DFT results

compound  space group  system  theory  min. optical phonon freq. at Γ (imag. as negative) [cm-1]  ⟨ε∞⟩  orientationally averaged refractive index in the long-wavelength limit
ordered Mg0.5Zn0.5O  R3m  ε_biax = +0.8% in the (0001) plane  GGA-PBEsol  77.45  3.935  1.984